Calculated properties

PBEsol run on orthorhombic GdTiO₃, (100) surface plane, 8.4 Å thin film (remark: doubtful) finished: E_surf = 1.32 J/m^2